We ran r2SCAN meta-GGA on a Cl-for-C substitution in 4H-SiC (P6_3mc, hexagonal) (4H polytype, +3 charge state at the carbon h site) and found that its on-site force constant of Cl along the softest direction is 10.8 eV/Å², its intermediate principal value of the onsite force-constant tensor Φ_ii of the chlorine atom is 11.0 eV/Å² and its on-site IFC of Cl (stiffest axis) is 11.0 eV/Å².

When the Cl interstitial in diamond (C) (defect charge of -1) is calculated with r2SCAN meta-GGA, the on-site force constant of Cl along the softest direction is 16.4 eV/Å², the intermediate principal value of the onsite force-constant tensor Φ_ii of the chlorine atom is 51.0 eV/Å² and the on-site IFC of Cl (stiffest axis) is 93.5 eV/Å².